rev-vdW-DF2 run on alpha-cristobalite SiO2 (101) surface carrying 4.9 × 10¹⁴ single silanols/cm², band of the O-H stretch of weakly hydrogen-bonded OH bonded to Si (one mode per cell) at the reacting site before the step Zn-O-H* + Hf(NMe2)4 → Zn-O-Hf(NMe2)3* + HNMe2 (earlier: ZnMe2 binds at O-H and loses Me as CH4, then H2O replaces the grafted group's Me with OH, releasing CH4), 1.6 nm² cell (remark: such values missed their lab check in r2SCAN+rVV10) finished: harmonic vibrational frequency = 3548 cm-1